bare (110) face of NiAl, I atom (in I3Ti; bonded to Ti; one of 2 alike) of reacted TiI4 (split into I3Ti (on Ni) and I (on Al and Ni)), surface coverage 1.08 nm⁻² / RPBE ΔSCF on r2SCAN+rVV10 geometries (remark: not checked against measurements; other products may be lower) / core-level I 3d5/2 binding-energy shift (relative to I bonded to Ti in gaseous titanium tetraiodide, after adding the adsorbate-free surface's work function) -1.84 eV
amorphous SiO2 after drying, with 1.4 free OH/nm² and exposed, strained Si centers, I atom (bonded to Hf; one of 4 alike) of intact adsorbed HfI4, surface coverage 0.69 nm⁻² / HSE06 ΔSCF on r2SCAN+rVV10 geometries (remark: not checked against measurements; one small patch, and a learned potential made the glass; the surface is metastable, as it has a lower form; at best metastable, as a reacted form is lower) / I 3d5/2 binding energy shift relative to I bonded to Hf in gas-phase HfI4 -1.16 eV
Ru(0001) with a quarter monolayer of atomic oxygen adsorbed at hcp hollows in a (2×2) arrangement, I atom (bonded to 3 Ru of the surface) of reacted HI (split into I (on Ru) and H (on Ru)), surface coverage 0.99 nm⁻² / RPBE ΔSCF on r2SCAN+rVV10 geometries (remark: not checked against measurements; other products may be lower) / chemical shift of the iodine 3d5/2 binding energy relative to iodine bonded to hydrogen in HI vapour, corrected by adding the work function of the adsorbate-free surface -2.76 eV
hydroxylated monoclinic HfO2(-111), with 2.3 terminal OH and 2.3 bridging OH per nm², I atom (in HfI2; bonded to Hf, and to Hf of the surface; accepting an H bond from O) of the adsorbed product of the step O-H* + O-HfI3* → (O)2HfI2* + HI (earlier: HfI4 binds at O-H and loses I as HI), coverage 0.76 per nm² / r2SCAN ΔSCF on r2SCAN+rVV10 geometries (remark: not checked against measurements; the product may have lower forms) / I 3d5/2 binding energy shift relative to I bonded to Hf in gas-phase HfI4 -2.24 eV / initial-state term of ΔE_B(I 3d5/2) relative to I attached to Hf in HfI4 gas -1.34 eV / I 3d5/2 core-level shift minus its initial-state part, relative to I bonded to Hf in gas-phase HfI4 -0.90 eV
β-Si3N4(0001) slab terminated by 6.0 NH2 and 6.0 NH per square nanometer of surface, I atom (in H2ISi; bonded to Si) of the adsorbed product of the step N-H* + SiH2I2 → N-SiH2I* + HI, surface coverage 0.67 nm⁻² / r2SCAN ΔSCF on r2SCAN+rVV10 geometries (remark: not checked against measurements; the product may have lower forms) / I 3d5/2 binding energy shift relative to I bonded to Si in gas-phase SiH2I2 -2.15 eV / initial-state term of ΔE_B(I 3d5/2) relative to I attached to Si in SiH2I2 gas -1.20 eV / I 3d5/2 core-level shift minus its initial-state part, relative to I bonded to Si in gas-phase SiH2I2 -0.95 eV
adsorbate-free Ir(111), I atom (in HfI3; bonded to Hf, and to Ir of the surface; one of 3 alike) of reacted HfI4 (split into HfI3 (on Ir) and I (on Ir)), surface coverage 0.98 nm⁻² / PBEsol ΔSCF on r2SCAN+rVV10 geometries (remark: not checked against measurements; other products may be lower) / chemical shift of the iodine 3d5/2 binding energy relative to iodine bonded to hafnium in HfI4 vapour, corrected by adding the work function of the adsorbate-free surface -1.22 eV
amorphous Al2O3 bearing 7.2 OH groups per square nanometer, I atom (bonded to Si; accepting an H bond from O) of intact adsorbed SiH2I2, surface coverage 0.90 nm⁻² / PBEsol ΔSCF on r2SCAN+rVV10 geometries (remark: not checked against measurements; one small patch, and a learned potential made the glass; the surface is metastable, as it has a lower form; partly dissociated, with a bond stretched by over 18%; a bond of the surface opens) / I 3d5/2 binding energy shift relative to I bonded to Si in gas-phase SiH2I2 -1.22 eV
bare (010) surface of NiSi (space group Pnma, b < a and b < c), I atom (bonded to 2 Ni of the surface) of reacted SiH2I2 (split into SiH2 (on Ni and Si), I (on Ni) and I (on Si)), surface coverage 0.89 nm⁻² / PBEsol ΔSCF on r2SCAN+rVV10 geometries (remark: not checked against measurements; the thin slab distorts; the surface is metastable, as it has a lower form; other products may be lower) / chemical shift of the iodine 3d5/2 binding energy relative to iodine bonded to silicon in SiH2I2 vapour, corrected by adding the work function of the adsorbate-free surface -2.57 eV
clean Si(100)-p(2×2) with buckled dimers, I atom (bonded to Si of the surface) of reacted TiI4 (split into I3Ti (on Si) and I (on Si)), surface coverage 0.85 nm⁻² / HSE06 ΔSCF on r2SCAN+rVV10 geometries (remark: not checked against measurements; other products may be lower) / core-level I 3d5/2 binding-energy shift (relative to I bonded to Ti in gaseous titanium tetraiodide) -1.82 eV
bare Cu(111), I atom (bonded to Hf, and to 3 Cu of the surface; one of 2 alike) of intact adsorbed HfI4, coverage 1.14 per nm² / PBEsol ΔSCF on r2SCAN+rVV10 geometries (remark: not checked against measurements) / chemical shift of the iodine 3d5/2 binding energy relative to iodine bonded to hafnium in HfI4 vapour, corrected by adding the work function of the adsorbate-free surface -1.53 eV
bare RuAl(110), I atom (bonded to 2 Ru of the surface) of reacted HI (split into I (on Ru) and H (on Ru)), coverage 1.00 per nm² / r2SCAN ΔSCF on r2SCAN+rVV10 geometries (remark: not checked against measurements; other products may be lower) / chemical shift of the iodine 3d5/2 binding energy relative to iodine bonded to hydrogen in HI vapour, corrected by adding the work function of the adsorbate-free surface -3.31 eV / initial-state contribution to the iodine 3d5/2 chemical shift from iodine bonded to hydrogen in HI vapour, corrected by adding the adsorbate-free substrate's work function 0.51 eV / final-state contribution to the I 3d5/2 core-level shift relative to I bonded to H in gas-phase HI, with the work function of the adsorbate-free surface added -3.82 eV
adsorbate-free W(110), I atom (bonded to Hf, and to 3 W of the surface; one of 2 alike) of intact adsorbed HfI4, surface coverage 0.88 nm⁻² / PBEsol ΔSCF on r2SCAN+rVV10 geometries (remark: not checked against measurements; partly dissociated, with a bond stretched by over 18%) / chemical shift of the iodine 3d5/2 binding energy relative to iodine bonded to hafnium in HfI4 vapour, corrected by adding the work function of the adsorbate-free surface -0.91 eV
amorphous InGaZnO4 with 6.9 OH per nm², I atom (bonded to Si; accepting 2 H bonds from O) of intact adsorbed SiH2I2, coverage 0.86 per nm² / PBEsol ΔSCF on r2SCAN+rVV10 geometries (remark: not checked against measurements; one small patch, and a learned potential made the glass; the surface is metastable, as it has a lower form; at best metastable, as a reacted form is lower) / I 3d5/2 binding energy shift relative to I bonded to Si in gas-phase SiH2I2 -2.52 eV
clean, distorted cubic TaN(100) surface, I atom (bonded to Ta of the surface) of reacted SiH2I2 (split into H2ISi (on Ta) and I (on Ta)), surface coverage 0.65 nm⁻² / RPBE ΔSCF on r2SCAN+rVV10 geometries (remark: not checked against measurements; the thin slab distorts; the surface is metastable, as it has a lower form; the slab is probably too thin, so it may be 0.4 eV off; other products may be lower) / chemical shift of the iodine 3d5/2 binding energy relative to iodine bonded to silicon in SiH2I2 vapour, corrected by adding the work function of the adsorbate-free surface -3.84 eV